Computed values

| Formula | Space group | System | Functional | Remark | Result |
|---|---|---|---|---|---|
| TiCu3S4 | I-42m | neutral Ti vacancy, 32-atom cell | PBEsol | - | electronic density of states near the Fermi level (within about 0.4 eV) 0.700 states/eV per atom |
| MgAuSb | I-4m2 | under -2% of biaxial strain in the (001) plane | r²SCAN+D3(BJ) | - | electronic density of states near the Fermi level (within about 0.4 eV) 0.136 states/eV per atom |
| Sc₃NbPd₁₂ intermetallic | P4/mmm | - | v2-sregTM | - | electronic density of states near the Fermi level (within about 0.4 eV) 0.431 states/eV per atom |
| orthorhombic platinum monosilicide | Pnma | point defect Pd(Pt), 25% Pd substitution | PBEsol | - | electronic density of states near the Fermi level (within about 0.4 eV) 0.253 states/eV per atom |
| Mo₃WTe₈ (molybdenum tungsten telluride) | Pm | - | rev-vdW-DF2 | - | electronic density of states near the Fermi level (within about 0.4 eV) 0.329 states/eV per atom |
| La4Au3Li | Pmm2 | - | BEEF-vdW | - | electronic density of states near the Fermi level (within about 0.4 eV) 1.134 states/eV per atom |
| TaW4Ir5 | P4/mmm | - | r²SCAN | - | electronic density of states near the Fermi level (within about 0.4 eV) 0.492 states/eV per atom |
| Sc₂HfN₂ (scandium hafnium nitride) | R3̄m | point defect V(Sc)×, simulation box of 35 atoms | HSE06 | - | electronic density of states near the Fermi level (within about 0.4 eV) 0.382 states/eV per atom |
| Al₁₁InSb₁₂ (aluminum indium antimonide) | Cm | - | r²SCAN | - | electronic density of states near the Fermi level (within about 0.4 eV) 0.283 states/eV per atom |
| RhAu2Bi4 | C2/m | neutral Rh vacancy, 28-atom cell | r²SCAN | - | electronic density of states near the Fermi level (within about 0.4 eV) 0.448 states/eV per atom |
| YCuMnTe₃ (yttrium copper manganese telluride) | Cmcm | point defect Fe(Mn), site fraction 1/6 | r²SCAN | - | electronic density of states near the Fermi level (within about 0.4 eV) 0.119 states/eV per atom; spin polarization ratio near the Fermi energy -27.80 %; total magnetic moment per cell 28.93 μ_B; maximum local spin moment 4.399 μ_B |
| Ti₄CrCN₄ | C2/m | point defect V(Ti)× (next to 1 C and 5 N), simulation box of 30 atoms | r²SCAN+rVV10 | not the ground state; doubtful: the average over energy may be far from the value at the Fermi level itself, and can even change the other way | electronic density of states near the Fermi level (within about 0.4 eV) 0.270 states/eV per atom |
| Sc₂TiSnN (scandium titanium tin nitride) | P4/mmm | point defect As(N), site fraction 1/6 | HSE12 | - | electronic density of states near the Fermi level (within about 0.4 eV) 0.530 states/eV per atom |
| TiPt₂Ga intermetallic | Pmmn | - | HISS | - | electronic density of states near the Fermi level (within about 0.4 eV) 0.365 states/eV per atom |
| Pd₅Si (palladium silicide) | Cmcm | point defect V(Pd)× (next to 11 Pd and 1 Si), simulation box of 36 atoms | r²SCAN | - | electronic density of states near the Fermi level (within about 0.4 eV) 0.672 states/eV per atom |
| TaSn₂ intermetallic | I4/mcm | point defect Al(Sn), site fraction 1/16 | HSE12 | - | electronic density of states near the Fermi level (within about 0.4 eV) 0.356 states/eV per atom |
| Mg₄Ag₄Zn₇Ga intermetallic | C2/m | near pair | PBEsol | - | electronic density of states near the Fermi level (within about 0.4 eV) 0.288 states/eV per atom |
| TiCuAl | Amm2 | Li substituting for Cu (site 2 of 3), 1 in 12 | r²SCAN+rVV10 | - | electronic density of states near the Fermi level (within about 0.4 eV) 0.514 states/eV per atom; spin polarization ratio near the Fermi energy -1.61 %; total magnetic moment per cell 15.88 μ_B; maximum local spin moment 1.199 μ_B |
| MgZr₃N₄ (magnesium zirconium nitride) | I4/mmm | - | r²SCAN+SOC | - | electronic density of states near the Fermi level (within about 0.4 eV) 0.212 states/eV per atom |
| LaNiO3 | R-3c | - | r²SCAN | - | electronic density of states near the Fermi level (within about 0.4 eV) 0.117 states/eV per atom; spin polarization ratio near the Fermi energy 90.82 %; maximum local spin moment 1.008 μ_B |
| Ge₁₀Si₅C | P1 | point defect V(Ge)× (site 4 of 10), simulation box of 32 atoms | GFN1-xTB (tight binding) | - | electronic density of states near the Fermi level (within about 0.4 eV) 0.339 states/eV per atom |
| Ni₆ZnSn intermetallic | P6̄m2 | - | LDA | - | electronic density of states near the Fermi level (within about 0.4 eV) 1.189 states/eV per atom; spin polarization ratio near the Fermi energy -15.34 %; maximum local spin moment 0.161 μ_B |
| Ta₂CN | Cmc2₁ | - | r²SCAN | - | electronic density of states near the Fermi level (within about 0.4 eV) 0.498 states/eV per atom |
| Ca3TaO6 | R-3 | neutral Ta vacancy (site 2 of 2), 40-atom cell | PBEsol | - | electronic density of states near the Fermi level (within about 0.4 eV) 0.108 states/eV per atom |